First-principles data

orthorhombic In3AlP2Sb2 (#42), neutral antisite In on the Al sublattice, 32-atom cell by GW (G0W0 from r2SCAN) => calculated maximum gap around the Fermi energy 0.616 eV, calculated E_gap (HOMO-LUMO) 0.616 eV
hexagonal Ba4GaGe7 (#187) by vdW-DF-C09 (remark: doubtful: it includes the strain energy of another functional's geometry) => mixing energy relative to BaGa2 and BaGe2 in the P6/mmm structure -7.456 meV per atom
rhombohedral PdPt2Sb2 (11-20) (#166), 8.0 Å film by SG4 => electron work function 4.60 eV
monoclinic In5Ga3P6As2 (#6), neutral P-site vacancy (site 5 of 6), 32-atom cell by r2SCAN meta-GGA => average outward movement of the atoms coordinating the defect site -0.103 Å, maximum displacement of a host atom from its unrelaxed position 0.548 Å
monoclinic Cs2Al2P2S (010) (#12), 4.0 Å film by r2SCAN+SOC => IP 3.44 eV
orthorhombic CsYbI3 (001) (#62), 8.3 Å film by DFT (PBEsol) => average nearest-neighbor distance 3.131 Å, vertical distance between the film's topmost and bottommost nuclei 7.567 Å, smallest interatomic separation 2.937 Å
tetragonal ScTi2PtN (#140) by GAM (remark: doubtful: it includes the strain energy of another functional's geometry) => formation energy from the elements -0.83 eV atom⁻¹
rhombohedral MgHg2ZnTe4 (11-20) (#160), 6.8 Å film by DFT (PBEsol) => surface energy per unit area 0.26 J/m^2
orthorhombic CdHg4S2Se3 (100) (#44), 6.4 Å film by HISS => calculated energy gap 1.89 eV
BiRhF6 (R-3), Hf substituting for Bi, 1 in 4 by DFT-LDA (remark: doubtful: it includes the strain energy of another functional's geometry) => energy of substitution -5.52 eV
trigonal CsInBiH (#156) by PET-MAD-S 1.6 (machine-learned potential) => VRH shear modulus G 12.44 GPa, Hill Young's modulus E_H 31.20 GPa, elastic constant C11 49.51 GPa, elastic constant C12 14.34 GPa, elastic constant C13 11.33 GPa, elastic constant C33 26.42 GPa
trigonal ZrPt2Se6 (#164), Ta substituting for Zr, 1 in 4 by rev-vdW-DF2 => energy of substitution 1.99 eV
tetragonal IrCo3Ag3Cu (#115), In substituting for Ir, 1 in 4 by r2SCAN meta-GGA (remark: doubtful: it includes the strain energy of another functional's geometry) => energy of substitution -1.01 eV
orthorhombic YB2C (010) (#55), 10.2 Å film by r2SCAN meta-GGA => average nearest-neighbor distance 1.792 Å, vertical distance between the film's topmost and bottommost nuclei 9.626 Å, smallest interatomic separation 1.471 Å
rhombohedral Hf3Rh4In (#166) by rev-vdW-DF2 => N(E) within ~0.4 eV of E_F 0.710 states/eV per atom
monoclinic Pt8PdAl2 (001) (#12), 11.9 Å film by HSE06 hybrid DFT (remark: doubtful: it includes the strain energy of another functional's geometry) => surface energy per unit area 1.97 J/m^2